First-principles data

According to r2SCAN+D3(BJ)-ATM, Hf5C4O [R-3m] has a ΔE_f of -1.5 eV/atom.

According to PBEsol, rhombohedral ScCuO2 (biaxially strained by +4.5% in the (11-20) plane) (remark: doubtful) has a conduction-band effective mass of 0.67 mₑ.